First-principles data

At the r²SCAN ΔSCF on r²SCAN+rVV10 geometries level, a Hf atom (bonded to 4 Cl, and to 2 O of the surface) of intact adsorbed HfCl4 on hydroxylated monoclinic HfO2(-111), with 2.3 terminal OH and 2.3 bridging OH per nm² (coverage 0.76 per nm²) (remark: its lab check passed, but had no case like this; partly dissociated, with a bond stretched by over 18%; at best metastable, as a reacted form is lower; a bond of the surface opens; less sure for a transition metal in a compound) shows a core-level Hf 4f7/2 binding-energy shift (relative to the substrate's own line) of 0.68 eV, an initial-state part of the Hf 4f7/2 shift (relative to the substrate's own line) of 0.54 eV and a final-state (screening) part of the Hf 4f7/2 shift (relative to the substrate's own line) of 0.14 eV.

At the harmonic transition-state theory on optB88-vdW//rev-vdW-DF2 level, the reaction Ru(chd)* + O* → Ru(cyclo[CH2CHCHCHCHCH])* + OH* on Ru(10-15) (chd: 1,3-cyclohexadiene) (remark: the same calculation in rev-vdW-DF2 missed its lab check on barriers; the barrier may be far too high, as the path may not begin at the reactant's lowest pose) shows a log10 of the forward rate constant in s⁻¹ (200 °C, per site at unit coverages) of -0.7, a log10 of the forward rate constant in s⁻¹ (300 °C, per site at unit coverages) of 1.6, a log10 of the forward rate constant in s⁻¹ (400 °C, per site at unit coverages) of 3.3 and a log10 of the backward rate constant in s⁻¹ (300 °C, per site at unit coverages) of 0.9.

According to r2SCAN, an O atom (bonded to 3 In and 1 Ga; 2.76 Å from the defect) at interstitial H (charge +1; as a hydroxyl; nearest metals Ga at 2.4 Å, Zn at 2.7 Å, In at 2.7 Å, Ga at 2.8 Å and In at 3.0 Å) in a-In–Ga–Zn–O with cation ratio In:Ga:Zn = 1:2:1 (remark: such values missed their lab check; a learned potential made the glass; the sign means little, as η is near 1) has a quadrupole coupling C_Q of ¹⁷O of -3.18 MHz and a field-gradient asymmetry η of 0.90.

At the r2SCAN level, the recoil ejection of O from the surface of bare α-quartz SiO2(0001), closed by siloxane bridges (kick 50° from the outward normal at a random open azimuth to the O atom, which has 2 O-Si bonds to the surface and is outermost, 1.44 nm² cell at 0 K) (remark: not checked against measurements) shows a frozen-atom removal energy (to take neutral O far away with every atom frozen) of 9.03 eV.

According to DD-PBE0 on r²SCAN geometries, an extra Li atom in amorphous La2Si2O7 (charge +1, mean over cells) (remark: not checked against measurements; a learned potential made the glass) has a barrier to migrate 10 Å from its lowest site of 1.39 eV.

According to LAK with a full core hole on r²SCAN geometries, an O atom (neighbours Ga at 1.77 Å (which has 4 O), Zn at 2.03 Å (4 O), In at 2.14 Å (5 O)) in amorphous InGaZnO₄ with a low mass density of 4.75 g cm⁻³ (defect-free, quenched sample 3, 1 eV broadening, energy scale calibrated to ZnO's measured peak) (remark: such values missed their lab check; a learned potential made the glass) has an onset of the O K-edge absorption (where the cross-section reaches 0.25 Mb) of 531.60 eV, a centroid of the O K-edge absorption (over 528 to 548 eV) of 538.43 eV, a peak energy of the O K-edge absorption (1st of 2 peaks) of 536.0 eV and a peak energy of the O K-edge absorption (2nd of 2 peaks) of 543.2 eV.

At the r²SCAN+rVV10//rev-vdW-DF2 level, the reaction Al(acac)(CH3)2* → Al(acac)(CH3)* + CH3* on Al-terminated RuAl(100) (acac: acetylacetonate) (remark: this method puts whole depositions too far uphill) shows a reaction energy (each species adsorbed separately) of 0.07 eV.

According to r2SCAN, the Σ89 (994)[1-10] symmetric tilt grain boundary in bcc W (remark: not checked against measurements) has a work of separation of 4.75 J/m².

According to r²SCAN+rVV10, trimethylaluminium adsorbed on a full inhibitor layer of (dimethylamino)trimethylsilane (bound by SiMe3(NMe2) + H* → SiC3H9* + C2H7N; 2.7 per nm²), less one molecule per cell, on amorphous Al₂O₃ film surface with an areal OH density of 7.2/nm² (1.11 nm² cell) (remark: one patch of a glass that a learned potential made; the slab has a lower form) has a shortest distance from the molecule's Al to the surface's O of 1.90 Å, a height of the precursor's Al above the undisturbed layer's top heavy atom of -1.7 Å and a net Bader charge of the adsorbed molecule of 0.03 e.

At the r²SCAN+rVV10 level, Bi-doped monoclinic Hf₀.₅Zr₀.₅O₂ (P21/c) with Bi on 12.5% of cation sites and charge-compensating vacancies on 3.12% of O sites (stress-free, one quasi-random Hf14Zr14Bi4O62 cell) (remark: not checked against measurements) shows a shortest edge of the pseudocubic cell of 5.181 Å, a middle edge of the pseudocubic cell of 5.208 Å and a longest edge of the pseudocubic cell of 5.405 Å.

According to r²SCAN + T-matrix and Boltzmann transport, substitutional O on the Ge site in zinc-blende GeSi (ordered model, neutral, O relaxed off the site, like an interstitial beside a vacancy) (remark: this method missed its lab check; the real, disordered material conducts heat much less well) has a lattice thermal conductivity at 300 K (1e17 defects/cm³) of 126 W/(m K), a lattice thermal conductivity at 300 K (1e18 defects/cm³) of 116 W/(m K), a lattice thermal conductivity at 300 K (1e19 defects/cm³) of 77.5 W/(m K), a lattice thermal conductivity at 300 K (1e20 defects/cm³) of 30.8 W/(m K) and a lattice thermal conductivity at 300 K (1e21 defects/cm³) of 10.0 W/(m K).

According to TASK, D022 NbPd3 in I4/mmm (remark: not checked against measurements) has a ballistic conductance per area (across the (001) plane) of 0.442 ×10¹⁵ S/m², a ballistic conductance per area (across the (100) plane) of 0.608 ×10¹⁵ S/m², a ballistic conductance per area (across the (110) plane) of 0.654 ×10¹⁵ S/m², a ballistic conductance per area (across the (101) plane) of 0.577 ×10¹⁵ S/m², a ballistic conductance per area (across the (111) plane) of 0.632 ×10¹⁵ S/m² and a ballistic conductance per area (mean over all planes) of 0.570 ×10¹⁵ S/m².

At the CCSD(T)//ωB97X-D3(BJ) level, the gas-phase dissociative electron attachment e⁻ + α-terpinene → C10H15 (SMILES C[C](C)C1=CC=C(C)CC1) + H⁻ (parent molecule: 1-isopropyl-4-methyl-1,3-cyclohexadiene) (remark: not checked against measurements) shows a thermochemical threshold energy at 0 K of 2.63 eV.

According to RPBE on rev-vdW-DF2 geometries, Sn adatom on free-standing 1H-TaS₂ monolayer with a Ta monovacancy (remark: not checked against measurements; a trap on the path costs more to leave; leaving the opening costs more) has a barrier to pass through the sheet from where it lands of 0.62 eV.

At the ωB97M-V//ωB97X-D3(BJ) level, the gas-phase ion-pair formation e⁻ + BMe2(O2CH) → BMe(O2CH)⁺ + CH3⁻ + e⁻ (remark: not checked against measurements) shows a thermochemical threshold energy at 0 K of 10.47 eV.

At the r²SCAN+rVV10 level, KTaO₃ perovskite ((001) film at +2% biaxial strain, space group Amm2) (remark: not checked against measurements) shows a mean bond length of K of 2.840 Å, a shortest bond of K of 2.771 Å, an effective coordination number of K of 11.9, a largest displacement of K from its ideal site of 0.09 Å, a mean bond length of Ta of 1.989 Å and a shortest bond of Ta of 1.924 Å.